DFT results

Mo3VS6Se2 [Cm], neutral V interstitial, 24-atom cell, from the pure elements by r2SCAN+D3(BJ) (remark: doubtful: the cells may differ in a second way, such as a distortion that only some of them made, so their differences needn't come from the stated change) → defect formation energy -1.3 eV
LaRhSi [P2₁3], (001) face, slab thickness = 9.5 Å by HSE → work function 3.1 eV
LaIrSb [P31m], neutral Sb-on-Ir antisite (next to 6 La and 3 Sb), 27-atom cell by BLYP → near-Fermi-level density of states (DOS, window half-width ≈ 0.4 eV) 0.479 states/eV per atom
Zr₂AuAg [P4/mmm], neutral Zr-site vacancy, 32-atom supercell by r²SCAN → mean radial shift ⟨Δr⟩ of the defect's first neighbours (negative if inward) -0.044 Å, maximum host-atom displacement Δr_max 0.175 Å